When monoclinic Rb2PbUS4 in P2/m, No. 10 is calculated with r2SCAN+rVV10 shifted to the HSE06 gap, the long-wavelength limit of the optical refractive index n∞ is 2.23, the optical dielectric constant is 4.98, the index of refraction at 589 nm is 2.34, the long-wavelength refractive-index anisotropy is 0.186, the optical anisotropy Δn (589 nm) is 0.252 and the photon energy hν at the 1 per micron onset of direct absorption is 2.77 eV. When orthorhombic KYMgTe3 in Cmcm, No. 63 is calculated with r2SCAN+rVV10, the barycentre of the filled part of the Te 5p band referenced to the valence band edge Ev is -1.67 eV.